DFT results

When Ru2C (Pnnm) is calculated with PBEsol+DMFT, the largest long-lived d-shell local moment in the paramagnetic state is 0.164 μB, the largest equal-time local magnetic moment of any d shell is 1.594 μB and the effective mass enhancement is 1.231.

We ran PBEsol+DMFT on MnZnCl2 (C2/m) (on the lattice of MnHgCl2) and found that its largest long-lived d-shell local moment in the paramagnetic state is 4.857 μB and its largest equal-time local magnetic moment of any d shell is 4.871 μB.

When SrRu2GeAs (I4mm) is calculated with PBEsol+DMFT, the largest long-lived d-shell local moment in the paramagnetic state is 0.095 μB, the largest equal-time local magnetic moment of any d shell is 1.438 μB and the effective mass enhancement is 1.130.

We ran PBEsol+DMFT on NiVCaAs2 (I-4m2, no. 119) and found that its largest long-lived d-shell local moment in the paramagnetic state is 0.926 μB, its largest equal-time local magnetic moment of any d shell is 2.101 μB and its effective mass enhancement is 1.830.

When V5Ga (Cmmm) is calculated with PBEsol+DMFT, the largest long-lived d-shell local moment in the paramagnetic state is 0.356 μB, the largest equal-time local magnetic moment of any d shell is 1.937 μB and the effective mass enhancement is 1.323.

When D019 WCo3 (P63/mmc) (-3% uniaxial strain along [0001], other dimensions held) is calculated with PBEsol+DMFT, the largest long-lived d-shell local moment in the paramagnetic state is 0.203 μB, the largest equal-time local magnetic moment of any d shell is 1.447 μB and the effective mass enhancement is 1.476.

We ran PBEsol+DMFT on Pt10RhIr (I4/mmm, no. 139) and found that its largest long-lived d-shell local moment in the paramagnetic state is 0.223 μB, its largest equal-time local magnetic moment of any d shell is 1.300 μB and its effective mass enhancement is 1.032.

When TiPt2 (I4/mmm) is calculated with PBEsol+DMFT, the largest long-lived d-shell local moment in the paramagnetic state is 0.099 μB, the largest equal-time local magnetic moment of any d shell is 1.535 μB and the effective mass enhancement is 1.073.

When Cu3MoTi4 (P4/mmm, no. 123) is calculated with PBEsol+DMFT, the largest long-lived d-shell local moment in the paramagnetic state is 0.577 μB, the largest equal-time local magnetic moment of any d shell is 1.740 μB and the effective mass enhancement is 1.413.

We ran PBEsol+DMFT on Fe2LaGe2 (I4/mmm, no. 139) and found that its largest long-lived d-shell local moment in the paramagnetic state is 0.473 μB, its largest equal-time local magnetic moment of any d shell is 1.829 μB and its effective mass enhancement is 1.517.

We ran PBEsol+DMFT on Al2FeMn (P4/mmm, no. 123) (+2% biaxial strain in the (100) plane) and found that its largest long-lived d-shell local moment in the paramagnetic state is 2.341 μB and its largest equal-time local magnetic moment of any d shell is 2.807 μB.

When Ti4NO (P2/m, no. 10) is calculated with PBEsol+DMFT, the largest long-lived d-shell local moment in the paramagnetic state is 0.090 μB, the largest equal-time local magnetic moment of any d shell is 1.571 μB and the effective mass enhancement is 1.188.

When Fe2GdSi2 (I4/mmm, no. 139) is calculated with PBEsol+DMFT, the largest long-lived d-shell local moment in the paramagnetic state is 0.345 μB, the largest equal-time local magnetic moment of any d shell is 1.714 μB and the effective mass enhancement is 1.406.

We ran PBEsol+DMFT on MoZrN2 (Pmmn, no. 59) and found that its largest long-lived d-shell local moment in the paramagnetic state is 0.322 μB, its largest equal-time local magnetic moment of any d shell is 1.698 μB and its effective mass enhancement is 1.276.

We ran PBEsol+DMFT on W2ZrMoS8 (P3m1) and found that its largest long-lived d-shell local moment in the paramagnetic state is 0.002 μB, its largest equal-time local magnetic moment of any d shell is 1.738 μB and its effective mass enhancement is 1.002.

We ran PBEsol+DMFT on HfZrMn4 (F-43m) and found that its largest long-lived d-shell local moment in the paramagnetic state is 0.817 μB, its largest equal-time local magnetic moment of any d shell is 2.180 μB and its effective mass enhancement is 1.847.